formula; symmetry; theory; real part of the relative permittivity at 633 nm; imaginary part of the dielectric constant at a wavelength of 633 nm
BaSrCu2Ge2; P-3m1; r²SCAN; -3.8; 11